Calculated properties

Within r2SCAN+rVV10, KNd(SO4)2 in P-1 (remark: 4f moments left out) is found to have a magnetic moment per atom of 0.00 μ_B/atom.
Within r2SCAN meta-GGA, AgCuZnF₆ in R3̄, No. 148 is found to have a magnetic moment per atom of 0.00 μ_B/atom.